## monoclinic KSi$_{2}$P$_{3}$ in C2/c, #15, silicon monovacancy, site 4e at 0 0.06 0.25
HSE06 results
(2+/0) charge transition level above the VBM: 0.23 eV
(2+/0) charge transition level below the CBM: 1.45 eV
(0/2-) charge transition level above the VBM: 1.66 eV
(0/2-) charge transition level below the CBM: 0.02 eV

## orthorhombic Sc$_{3}$GaTe$_{6}$ in Cmc2$_{1}$, #36, gallium monovacancy
HSE06 results
(+/-) charge transition level above the VBM: 0.33 eV
(+/-) charge transition level below the CBM: 0.72 eV
(-/3-) charge transition level above the VBM: 0.62 eV
(-/3-) charge transition level below the CBM: 0.43 eV

## tetragonal MgCd$_{4}$Te$_{5}$ in I$\bar{4}$m2, #119, tellurium on the cadmium site, site 4e at 0 0 0.4
r2SCAN+rVV10 with HSE06 band edges results
remark: further charges may be stable
(2+/+) charge transition level above the VBM: 0.20 eV
(2+/+) charge transition level below the CBM: 1.66 eV
(+/0) charge transition level above the VBM: 0.49 eV
(+/0) charge transition level below the CBM: 1.37 eV
(0/2-) charge transition level above the VBM: 1.37 eV
(0/2-) charge transition level below the CBM: 0.49 eV

## Ba2HfSe2S2 in I4/mmm, S vacancy
HSE06 results
remark: further charges may be stable
(2+/+) charge transition level above the VBM: 1.38 eV
(2+/+) charge transition level below the CBM: 0.03 eV
(+/0) charge transition level above the VBM: 1.41 eV
(+/0) charge transition level below the CBM: 0.00 eV

## α-quartz SiO$_{2}$ in P3$_{2}$21, #154, complex of a boron substitutional on silicon and a nitrogen substitutional on oxygen
r²SCAN results
remark: B_Si–N_O(+3) may not be converged; B_Si–N_O(+2) has rearranged away from the named sites; the host may rearrange around B_Si–N_O(+2); the host may rearrange around B_Si–N_O(+3)
(3+/2+) charge transition level above the VBM: -0.69 eV

## orthorhombic CsSmSiS$_{4}$ in P2$_{1}$2$_{1}$2$_{1}$, #19, sulfur monovacancy, site 4a at 0.11 0.25 0.85
r2SCAN+rVV10 with HSE06 band edges results
remark: 4f levels left out
(2+/+) charge transition level above the VBM: 1.31 eV
(2+/+) charge transition level below the CBM: 2.51 eV
(+/0) charge transition level above the VBM: 1.50 eV
(+/0) charge transition level below the CBM: 2.31 eV

## ZnSnP14 in Pnma, interstitial H
r2SCAN with HSE06 band edges results
(+/-) charge transition level above the VBM: 1.40 eV
(+/-) charge transition level below the CBM: 0.49 eV

## SrAgAsO4 in Cmcm, Cr on As's site
DD-RSH-CAM results
(+/0) charge transition level above the VBM: 1.66 eV
(+/0) charge transition level below the CBM: 3.41 eV
(0/-) charge transition level above the VBM: 2.75 eV
(0/-) charge transition level below the CBM: 2.32 eV

## tetragonal Sm$_{2}$Ti$_{2}$O$_{5}$S$_{2}$ in I4/mmm, #139, zirconium substitutional on samarium
HSE06 results
remark: 4f levels left out
(+/0) charge transition level above the VBM: 1.98 eV
(+/0) charge transition level below the CBM: 0.00 eV

## monoclinic ZrO$_{2}$ in P2$_{1}$/c, #14, nitrogen substitutional on oxygen, site 4e at 0.43 0.17 0.66
HSE06 results
remark: further charges may be stable
(3+/+) charge transition level above the VBM: 1.69 eV
(3+/+) charge transition level below the CBM: 3.57 eV
(+/0) charge transition level above the VBM: 1.98 eV
(+/0) charge transition level below the CBM: 3.28 eV
(0/-) charge transition level above the VBM: 2.06 eV
(0/-) charge transition level below the CBM: 3.20 eV

## t-BaSnF₄, substitutional indium impurity at the tin site
HSE06 results
(+/-) charge transition level above the VBM: 2.64 eV
(+/-) charge transition level below the CBM: 1.77 eV

## orthorhombic Mg$_{3}$Nb$_{2}$O$_{8}$ in Cmce, #64, samarium substitutional on magnesium, site 8e at 0.25 0.13 0.25
HSE06 results
remark: 4f levels left out
(+/0) charge transition level above the VBM: 4.94 eV
(+/0) charge transition level below the CBM: 1.17 eV

## ε-Bi2O3 in Pccn, Bi vacancy
r2SCAN with HSE06 band edges results
(3+/2+) charge transition level above the VBM: 0.32 eV
(3+/2+) charge transition level below the CBM: 2.95 eV
(2+/+) charge transition level above the VBM: 0.70 eV
(2+/+) charge transition level below the CBM: 2.58 eV
(+/0) charge transition level above the VBM: 1.09 eV
(+/0) charge transition level below the CBM: 2.18 eV

## orthorhombic CaIn$_{2}$S$_{4}$ in Cccm, #66, indium on the calcium site
r2SCAN with HSE06 band edges results
(+/0) charge transition level above the VBM: 1.49 eV
(+/0) charge transition level below the CBM: 1.61 eV
(0/-) charge transition level above the VBM: 1.68 eV
(0/-) charge transition level below the CBM: 1.43 eV

## α-CaAlF$_{5}$, native calcium interstitial
DD-RSH-CAM results
remark: further charges may be stable
(2+/+) charge transition level above the VBM: 11.72 eV
(2+/+) charge transition level below the CBM: 2.65 eV
(+/0) charge transition level above the VBM: 12.87 eV
(+/0) charge transition level below the CBM: 1.50 eV

## monoclinic YCuTeS in P2$_{1}$/c, #14, zirconium substitutional on yttrium
HSE06 results
(+/0) charge transition level above the VBM: 0.88 eV
(+/0) charge transition level below the CBM: 0.25 eV